Computed values

With r2SCAN+rVV10, we obtain for ScSbO₄ (P-42₁m) a density of 5.45 g/cm³, an energy above competing phases of 9 meV/atom and a cohesive energy of 5.68 eV/atom. Calculations on Mn4Fe4Si7 (I4/mmm) (elements: metals) with r2SCAN meta-GGA yield an energy of the cheapest swap of two unlike atoms of 0.59 eV.